We ran HSE06 hybrid DFT on orthorhombic ordered K0.5Na0.5NbO3 (Pmm2, orthorhombic) and found that its theoretical min. direct gap is 3.432 eV. When trigonal MgMn7S4Se4 (P3m1, trigonal) (on the lattice of MgZn7S4Se4) is calculated with HSE06 hybrid DFT, the maximum spin magnetic moment on a single atom is 4.511 Bohr magnetons. When orthorhombic ordered Cs0.5Rb1.5PI5 (Pmm2, orthorhombic) is calculated with DFT (PBEsol), the mean electronic dielectric constant ε∞ is 4.771 and the long-wavelength refractive index n∞ averaged over polarisation directions is 2.184. When orthorhombic AgAl6Co5 (Cmmm, orthorhombic) is calculated with SevenNet-l3i5 (machine-learned potential), the wavenumber of the lowest-lying optical phonon at the Brillouin zone centre (negative if imaginary) is 90.79 1/cm.